Simulation summary

* ordered HfS1.75Se0.25 [P3m1], -2.25% biaxial strain in the (0001) plane: MACE-MPA-0+D3(BJ) (machine-learned potential) strain energy 12.79 meV/atom, average of the two in-plane principal stresses (tension taken as positive) -4.338 GPa
* MgZnO2 [P3m1], -1% uniaxial strain along [0001]: rigid-ion Morse (force field) strain energy 0.250 meV/atom, uniaxial stress σ (positive in tension) -0.636 GPa
* Ba2InSbSe5 [Cmc21], +3% biaxial strain in the (001) plane: CHGNet 0.3.0 (machine-learned potential) strain energy 3.020 meV/atom, average of the two in-plane principal stresses (tension taken as positive) 0.513 GPa
* SnSiGe2 [R3m], -1.2% uniaxial strain along [0001]: PET-MAD-S 1.6 (machine-learned potential) strain energy 1.171 meV/atom, uniaxial stress σ (positive in tension) -1.286 GPa